DFT results

[r²SCAN+rVV10] (101)-oriented alpha-cristobalite SiO₂ with 4.9 Q3 Si-OH surface sites per nm², band of the Si-O stretch of O bonded to Hf and Si (mixed with the Hf-O stretch of O bonded to Hf and Si; one mode per cell) at the reacting site before the step Hf-O-H* + Ti(OMe)4 → Hf-O-Ti(OMe)3* + MeOH (earlier: HfCl4 binds at O-H and loses Cl as HCl, then H2O replaces the grafted group's Cl with OH, releasing HCl (three times)), 1.6 nm² cell (remark: not checked against measurements): infrared intensity (per cell, field normal to the surface) = 370 km/mol
[rev-vdW-DF2] clean (0001) surface of ruthenium, band of the antisymmetric C-H stretch of CH3 bonded to In (4 modes per cell) at the reacting site after the step InMe3 → InMe2* + Me*, 1.0 nm² cell (remark: not checked against measurements; the product may have lower forms): infrared intensity (per cell, field normal to the surface) = 8.0 km/mol